Simulation summary

Mn1 Se5 Sr2 Zr1 (space group Cmc21, no. 36) by r2SCAN+rVV10 => hole mass parallel to the c-axis 1.1 m_0, hole effective mass along b 2.1 m_0, effective hole mass parallel to a 8.7 m_0
Nb1 Pt3 Zn2 (space group P4/mmm, no. 123) by r2SCAN => orbital-resolved DOS at E_F for Nb 4d (eV⁻¹ per Nb atom) 0.88, orbital-resolved DOS at E_F for Pt 5d (eV⁻¹ per Pt atom) 0.21, orbital-resolved DOS at E_F for Zn 3d (eV⁻¹ per Zn atom) 0.007
Hf3RhCu2 (space group Cmmm) by r2SCAN => imaginary part of the interband dielectric function at 3 eV 8.5, imaginary part of the interband dielectric function at 5 eV 11
Cs1 Gd1 Se1 Te2 Zn1 (space group Cmcm, no. 63) by r2SCAN+rVV10 => formation enthalpy -1.41 eV atom⁻¹